Calculated properties

With optB88-vdW//rev-vdW-DF2, we obtain for CH2CH adsorbed on Ru(0001) precovered with 9.8 CH per nm² (1.02 nm² cell) (remark: the same calculation in rev-vdW-DF2 missed its lab check on clean surfaces) an E_f (vs. CH4(g), H2(g)) of 1.59 eV and an adsorption energy relative to that on the clean surface (positive = destabilized) of 0.27 eV.